DFT results

At the DD-PBE0 on HSE06 geometries level, Cu_La in hexagonal La₂O₃ (charge +1, spin 1/2, about C1 symmetry, nucleus: La with 7 O at 2.33 to 2.78 Å, 2.78 Å from the atom with the most spin) (remark: a lower, rearranged state exists; the isotropic part lacks core polarization) shows an A_iso(¹³⁹La) of -12.1 MHz and an anisotropic HF constant b of ¹³⁹La (defined by A∥ = a + 2b) of -1.04 MHz.